Simulation summary

r2SCAN+rVV10, averaged at 300 K gives Tl2LaI5 [P21/m] an avg. m_h* of 0.54 m₀.
r2SCAN+rVV10 gives CsSnBrCl2 [P4/mbm] a maximum eigenvalue of the hole effective-mass tensor of 0.18 m₀, a vertical energy spacing from the valence band edge to the next band below of 1.89 eV, a smallest splitting between the lowest and next conduction bands near the conduction band minimum of 0.40 eV, a minimum VB1–VB2 splitting over states near the VBM of 1.77 eV, an energy separation between the CBM and the opposite-spin conduction band edge of 0.00 eV and an absolute VBM offset between spin channels of 0.00 eV.